Simulation summary

Q: What does PBEsol on HSE06 geometries give for a pair made of a F dopant on an O site and a F dopant on an O site in rutile titania (charge 0, spin 1, about C2 symmetry, nucleus: Ti with 6 O at 1.87 to 2.03 Å, 2.87 Å from the atom with the most spin, mean of 2 alike) (remark: hardly checked against measurements for such a metal; much of the isotropic part may be the PAW potential's error; the orbital term is left out, and may be large)?
A: The A_iso(⁴⁷Ti) is 1.78 MHz.

Task: estimate the r2SCAN ΔSCF on r2SCAN+rVV10 geometries result for a Zn atom (bonded to 3 O of the surface) of the adsorbed product of the step ZnEt* → Zn* + Et* (earlier: ZnEt2 dissociates at its bond to Et) on bare monoclinic ZrO2(-111) (coverage 0.75 per nm²) (remark: not checked against measurements; the product may have lower forms; less sure, as electrons probably drifted into a level that the hole pulls down).
Answer: core-level Zn 2p3/2 binding-energy shift relative to Zn bonded to 2 C in gaseous ZnEt2 -0.58 eV and final-state (screening) part of the Zn 2p3/2 shift (relative to Zn bonded to 2 C in gaseous ZnEt2) -1.19 eV

Task: estimate the r2SCAN-D4/SMD//B3LYP-D4 result for the aqueous cleavage of the Si-Ge bond of SiH2(GeH3)-GeH3 (a cluster model of SiGe) by OH⁻ (6 further explicit waters, etchant at 1 mol/L, associative path) (remark: this method missed its lab check).
Answer: relative Gibbs energy of the post-reaction complex (25 °C, separated reactants as zero) -52.8 kJ/mol

Task: estimate the r2SCAN+rVV10 result for the etch step (*Ge)Ge(OH)3 + H2O(g) → *GeH + Ge(OH)4(g) (H2O breaking the last Ge-Ge back bond) on hydrogen-terminated germanium (111) with one Ge-H bond per top-layer atom (in-plane cell area of 1.25 nm²) (remark: its k-points omit Γ, so the gap may be too wide).
Answer: vacuum-referenced energy of the slab's lowest unoccupied state after reaction and desorption of any volatile product -3.20 eV

Q: What does DFT (r2SCAN) give for the niobium trialuminide(101) surface (I4/mmm, no. 139) (D022 structure, 17.5 Å slab, relaxed in the 1×1 surface cell, cleaved between planes 0.87 Å apart, Al-terminated on both faces, on one of the two faces, Al atom 2.50 Å below the outermost atom) (remark: r2SCAN probably overstates the clean faces' magnetism)?
A: The outward displacement from the ideal bulk position is 0.00 Å, the lateral displacement relative to the bulk-terminated position is 0.00 Å, the QTAIM atomic charge is 0.33 e and the d_min(Al-Nb) is 2.677 Å.

Q: What does rev-vdW-DF2 give for AlH₃Cl* → AlH₃* + Cl*, Al/Cu-terminated η2-CuAl(001), axes b < c < a (remark: this method missed its lab check; an earlier saddle may be higher)?
A: The activation energy from the adsorbed reactant is 0.30 eV.

Task: estimate the binary-encounter-Bethe (BEB) theory on G0W0 levels//ωB97X-D3(BJ) result for gaseous WCl5(NCMe) (name: (acetonitrile)pentachlorotungsten) (remark: not checked against measurements).
Answer: 10 eV total electron ionisation (EI) cross-section 0.176 Å², 12 eV total electron ionisation (EI) cross-section 1.33 Å², 15 eV total electron ionisation (EI) cross-section 5.28 Å², 20 eV total electron ionisation (EI) cross-section 12.4 Å², 30 eV total electron ionisation (EI) cross-section 21.7 Å² and 50 eV total electron ionisation (EI) cross-section 28.8 Å²

Task: estimate the HSE06-D3(BJ)//r2SCAN+rVV10 result for the etch step (*Si)(*SiH)2Si• + NF3(g) → (*Si)(*SiH)2SiF + NF2(g) (the dangling bond taking F from NF3) on hydrogen-terminated silicon (110) with one Si-H bond per top-layer atom (in-plane cell area of 1.25 nm²) (remark: its k-points omit Γ, so the gap may be too wide).
Answer: theoretical band gap of the thin slab before the reaction step, including surface states 1.57 eV, slab HOMO energy vs. vacuum before the reaction step -5.28 eV, pre-reaction lowest unoccupied energy level of the slab with respect to vacuum -3.71 eV, theoretical thin-slab bandgap (transition state, surface states included) 1.42 eV, theoretical thin-slab band gap including surface states after the reaction step and removal of any gaseous product 2.51 eV and top of the slab's occupied states relative to vacuum at the end of the step, with any evolved gas removed -5.69 eV

Q: What does r2SCAN on r2SCAN+rVV10 geometries give for an O atom (in C5H8InO3; bonded to C and In; one of 2 alike) of the adsorbed product of the step O-In(acac)2* + H2O → O-In(OH)(acac)* + Hacac (earlier: In(acac)3 binds at O-H and loses acac as Hacac) on amorphous InGaZnO₄ with 6.9 OH groups/nm² (at a coverage of 0.86/nm²) (remark: one small patch, and a learned potential made the glass; the surface is metastable, as it has a lower form; the product may have lower forms)?
A: The adsorbate Bader electron gain in the core-hole state (overstates charge transfer) is 0.17.

Q: What does PBEsol on r2SCAN geometries give for Na diffusing by the vacancy mechanism in rhodium aluminide (Pm3̄m, no. 221) (on the Rh sublattice, in a pair with one Rh vacancy) (remark: not checked against measurements; an upper bound; activation energies built on it missed their lab check)?
A: The migration barrier in all three dimensions is 3.50 eV and the maximum saddle-point energy of the dopant-moving jumps, with the lowest dopant–vacancy pair as zero is 1.58 eV.

Q: What does optB88-vdW//rev-vdW-DF2 give for CH2CO adsorbed on Ni/Si-terminated NiSi(010) (axes b < a < c) (remark: the same calculation in rev-vdW-DF2 missed its lab check on binding energies)?
A: The G_ads (harmonic), 10 Pa, 200 °C is -1.10 eV, the G_ads (harmonic), 10 Pa, 300 °C is -0.82 eV and the G_ads (harmonic), 10 Pa, 400 °C is -0.54 eV.

Q: What does HSE06 at r2SCAN's lattice give for a pair made of a P dopant on a Te site and a P dopant on a Te site in cadmium telluride (charge +1, C2v symmetry, local vibrational mode: the 3rd highest of 5, shared by the defect's P and P)?
A: The harmonic frequency calculated in the 64-atom host supercell with one k-point is 252 cm-1.

Q: What does harmonic transition-state theory on optB88-vdW//rev-vdW-DF2 give for the reaction Ti(N(CH3)2)2Cl2* + SiI3* → Ti(N(CH3)2)2Cl* + SiClI3* on Si-terminated C49-TiSi2(021) (axes a < c < b) (remark: the same calculation in rev-vdW-DF2 missed its lab check on barriers; further bonds break past the saddle)?
A: The log10 of the site-normalized backward rate constant in s⁻¹ at unit coverages, 300 °C is 13.1.

Task: estimate the r2SCAN+rVV10 result for a bilayer of SnSSe (S-Sn-Se from the bottom) on ZrSe₂ in AbC CaB stacking (bottom-up stacking notation, uppercase anions, strained into a commensurate 1×1 cell) (remark: not checked against measurements).
Answer: ΔE_stack vs. AbC AbC 87.20 meV per unit cell, vertical separation between the closest atomic planes of neighboring layers 3.728 Å and electrostatic potential of the top vacuum region relative to the bottom one 400.5 mV

Task: estimate the rev-vdW-DF2 result for a 6-layer stack of H-MoTe2 in AbA BcB AbA BcB AbA BcB stacking (bottom-up stacking notation, uppercase anions) (remark: not checked against measurements; sensitive to the choice of valence shells).
Answer: per-interface interlayer cohesive energy 22.84 meV/Å^2

Q: What does binary-encounter-Bethe (BEB) theory on G0W0 levels//ωB97X-D3(BJ) give for gaseous SnMeF2 (name: difluoro(methyl)tin) (remark: not checked against measurements)?
A: The electron-impact ionisation rate coefficient for Maxwellian electrons at kT = 2 eV is 1.3e-16 m³/s, the electron-impact ionisation rate coefficient for Maxwellian electrons at kT = 3 eV is 1.2e-15 m³/s, the electron-impact ionisation rate coefficient for Maxwellian electrons at kT = 5 eV is 9e-15 m³/s and the electron-impact ionisation rate coefficient for Maxwellian electrons at kT = 10 eV is 5.3e-14 m³/s.